DFT results

[PBEsol on r2SCAN geometries] TiRu [Pm-3m], substitutional Li impurity at the Ru site, chemical-potential range limited by precipitation of the pure elements or by vacancies forming spontaneously, without other compounds as competing phases (remark: not checked against measurements): solution energy (Ru-rich, Li from bulk Li) = 1.87 eV, solution energy (Ti-rich, Li from bulk Li) = 0.36 eV